DFT results

the filling of voids (a learned potential's choice of filling) gives FeNb2O6 [P1] (element: Li) a Li atoms taken up per formula unit of 1.
the filling of voids (a learned potential's choice of filling) gives MgV2O4 [I41/a] (element: Li) a Li atoms taken up per formula unit of 1.